DFT results

We ran HSE06+D3 on antimony orthophosphate (space group P21/m) and found that its formation energy from the elements is -1.96 eV per atom.
When SrB4S7 (space group Pmn21) is calculated with G0W0 with the Bethe-Salpeter equation (from r2SCAN), the computed G0W0+BSE optical gap is 4.14 eV, the lowest direct exciton energy (G0W0+BSE) is 4.14 eV and the computed exciton binding energy E_b accounted for in the optical band gap is 0.23 eV.
When AlSiO3 (space group P-31m) is calculated with HSE06 hybrid DFT, the computed minimum direct band gap is 7.25 eV.
We ran r2SCAN meta-GGA on Fe2Ni3 (space group I4/mmm) and found that its average volume per atom is 11.0 A^3/atom.